First-principles data

r2SCAN+rVV10 run on Si0.5Ge0.5(100)(2×1) surface with one chlorine atom bonded to each end of every dimer, C atom (in C2H6Al; bonded to 3 H and Al; one of 2 alike) of reacted AlMe3 (split into C2H6AlCl (with Cl from the slab, on Cl) and CH3 (on Si)), coverage 0.82 per nm² (remark: one random arrangement of the alloy; other products may be lower) finished: shortest bond length C-H = 1.09 Å, longest bond length C-H = 1.10 Å, bond length C-Al = 1.94 Å, height above the adsorbate-free surface's top heavy atom = 2.0 Å
DD-r2SCAN run on c-In2O3, complex formed by a Zr dopant on an In site and a F interstitial, in its lowest form at each charge (remark: not checked against measurements) finished: relaxation volume (charge 0) = 5.3 Å³, slope of the formation energy with tensile biaxial strain in the (001) plane (charge 0, minimum over orientations) = -66 meV/%, slope of the formation energy with tensile biaxial strain in the (001) plane (charge 0, maximum over orientations) = -57 meV/%, slope of the formation energy with tensile strain under uniaxial stress along [110] (charge 0, minimum over orientations) = -42 meV/%, slope of the formation energy with tensile strain under uniaxial stress along [110] (charge 0, maximum over orientations) = -1 meV/%
r2SCAN+rVV10 run on β-Si3N4(0001) with 6.0 NH2 and 6.0 NH per nm², band of the rock of NH2 bonded to Si (3 modes per cell) at the reacting site before the step N-H* + Si(nPr)(OMe)3 → N-Si(nPr)(OMe)2* + MeOH, 1.5 nm² cell (remark: not checked against measurements) finished: infrared intensity (per cell, field normal to the surface) = 4.3 km/mol
r2SCAN on HSE06 geometries run on α-Al2O3 in R-3c, Ca on Al's site next to Ca on Al's site, charge -1, spin 1/2, about C1 symmetry, nucleus: Al with 6 O at 1.84 to 1.99 Å, 1.85 Å from the atom with the most spin finished: quadrupole coupling eQVzz/h of ²⁷Al = 2.71 MHz, net spin on the atom (in its Voronoi cell) = -0.003 electrons
DD-r2SCAN run on zinc-blende ZnSe in F-43m, interstitial H, net spin 0 μB at charge +1 and 1 μB at charge 0 (remark: one charge is never the lowest (negative U)) finished: mass-weighted displacement ΔQ between the charge states (+1/0) = 8.18 amu^½ Å, largest displacement of an atom between the charge states (+1/0) = 2.38 Å
DD-r2SCAN run on β-Ga2O3 in C2/m, P dopant on an O site, on the O site with 4 Ga neighbours at a mean 2.01 Å, and after taking an electron on the O site with 3 Ga neighbours at a mean 1.87 Å, net spin 0 μB at charge +7 and 1 μB at charge +6 (remark: it has rearranged away from the named sites; the same atoms are lower as another defect; one charge is never the lowest (negative U); an unsure charge correction; one vibration describes it poorly; the host also self-traps holes; from an extrapolated curve; such barriers missed their lab check, and real ones can be far lower) finished: Marcus capture barrier (hole capture at charge +6) = 0.01 eV
r2SCAN+rVV10 run on a free-standing (100) film of 6 cation layers cut from antipolar orthorhombic (Pbca) HfO2, indexed on a 10.0 × 5.2 × 5.0 Å cell, with 1 × (O added as a peroxide) on each face per 26 Å² cell (remark: not checked against measurements; the bare film is only metastable) finished: energy change from the bare film (per O added as a peroxide, taking up O2, negative if favorable) = 0.039 eV, change in ionisation energy from the bare film (from the bulk band edge, mean of both faces) = -0.04 eV
r2SCAN+rVV10//rev-vdW-DF2 run on bond-breaking step Mo(PF3)4* → Mo(PF3)3* + PF3* on the Mo/Si-terminated (110) slab of tetragonal MoSi2 (remark: the same calculation in rev-vdW-DF2 missed its lab check; an earlier saddle may be higher; no saddle was found on the path) finished: energy of the proposed path's top above the adsorbed reactant = 0.37 eV
HSE06 hybrid DFT run on substitutional N on an O site near the amorphous Al2O3/amorphous InGaZn4O7 interface, 6.4 Å into the amorphous InGaZn4O7 from interface 1, at a site bonded to 1 Ga + 1 In + 2 Zn (remark: one site in one model) finished: net spin moment (charge state +1) = 0.00 μB, length of the N atom's shortest bond, to O (charge state +1) = 1.454 Å, intrinsic atomic orbital (IAO) charge of the N atom (charge state +1) = -0.56 e
r2SCAN meta-GGA run on a-In–Ga–Zn–O with cation ratio In:Ga:Zn = 1:4:1, Ga atom (bonded to 3 O and 1 H; to 4 O without the defect; 1.76 Å from the defect) at an O vacancy holding one H (charge +1; as H on metal; the missing O was bonded to 1 In and 2 Ga; nearest metals Ga at 1.8 Å, Ga at 1.9 Å, In at 2.4 Å, Ga at 3.2 Å and Ga at 3.5 Å) (remark: such values missed their lab check; a learned potential made the glass) finished: quadrupole coupling C_Q of ⁷¹Ga = 23.9 MHz, field-gradient asymmetry η = 0.27
DD-PBE0 on HSE06 geometries run on zinc-blende GaP in F-43m, O on P's site next to a vacancy of Ga, charge -1, spin 1/2, about C1 symmetry, nucleus: P with 3 Ga at 2.32 to 2.36 Å, 3.44 Å from the atom with the most spin finished: net spin on the atom (in its Voronoi cell) = 0.261 electrons
HISS run on two-Si-backed N dangling-bond trap near Si3N4 on polar-face GaN, 2.5 Å into the amorphous Si3N4 from interface 2, the N face, (000-1), of GaN against Si3N4 (remark: one site in one model; shallow levels aren't counted) finished: stable charge with the Fermi level at the VBM of GaN = 1 e, stable charge with the Fermi level at the CBM of GaN = -1 e
LAK on r2SCAN geometries run on amorphous In-Ga oxide (In:Ga = 1:1), Ga atom (bonded to 5 O; to 4 O without the defect; 2.42 Å from the defect) at interstitial H (charge -1; as a hydroxyl; nearest metals Ga at 2.4 Å, In at 2.5 Å, In at 2.6 Å, Ga at 3.1 Å and In at 3.2 Å) (remark: such values missed their lab check; a learned potential made the glass; metals trap two of the electrons, and in HSE06 such forms are almost never as stable as charge +1; includes a lasting rearrangement of the glass) finished: quadrupole coupling C_Q of ⁷¹Ga = -13.9 MHz
ωB97M-V/SMD//B3LYP-D4 with no outer waters run on aqueous conversion of [Bi(C2H3N3)2(H2O)6]³⁺ (square antiprismatic, singlet, ligand bound by 2 ring N, protonated at ring N ×2) to [Bi(C2H3N3)2(H2O)5]³⁺ (pentagonal bipyramidal, singlet, ligand bound by 2 ring N, protonated at ring N ×2), balanced by liquid water; ligand, in any protonation state: 1,2,4-triazole (remark: not checked against measurements) finished: standard Gibbs energy change at 25 °C = 5.4 kJ/mol
rev-vdW-DF2//r2SCAN+rVV10 run on (2×1) dimer reconstruction of silicon (100) bearing one chemisorbed hydrogen atom on each dimer atom, reaction Si-H* + SiMe3(NHSiMe3) → Si-NHSiMe3* + SiHMe3 (ligand's swap with surface hydrogen), 1.18 nm² cell (remark: not checked against measurements) finished: activation barrier (from the adsorbed state) = 1.83 eV, transition-state energy (relative to the separated reactants) = 1.30 eV, reverse barrier (from the adsorbed products) = 1.79 eV, overall barrier (largest rise from any state to a later one, desorption included) = 1.83 eV
ωB97X-D3(BJ) run on transition state of the gas-phase ligand exchange Mo((CH3)3CN)2(N(CH3)2)2 + SiH2Cl2 → MoH((CH3)3CN)2(N(CH3)2) + SiHCl2N(CH3)2, singlet path finished: magnitude of the imaginary frequency = 53 cm-1, Mo-Si distance (additional bond between the two reactants) = 2.91 Å, Mo-Si Mayer bond order (additional bond between the two reactants) = 0.19, total Hirshfeld charge on the first reactant's atoms = 0.27 e